DFT results

[AM05] Sn3Cu2Ag in R-3c, #167 (remark: doubtful: it includes the strain energy of another functional's geometry): mixing energy relative to SnCu and SnAg in the P63/mmc structure = 23.19 meV atom⁻¹